Simulation summary

## MoS2Se2W (space group Pmc21)
LDA results
hole mass (harmonic mean over directions): 0.865 m_e

## Rb2TaSBr5 (space group I4mm)
r2SCAN results
remark: doubtful
hole mass (harmonic mean over directions): 1.301 m_e